DFT results

rev-vdW-DF2 gives La3CuS5 (P63/mcm) a calculated band gap of 0.90 eV.
r²SCAN gives NiSi2V (Pbam, no. 55) a calculated band gap of 0.00 eV.
r²SCAN gives Nb13O44Ru4 (I-4, no. 82) a calculated band gap of 0.00 eV.
HSE predicts that B24C3O2 (Cm, no. 8) has a calculated band gap of 3.61 eV.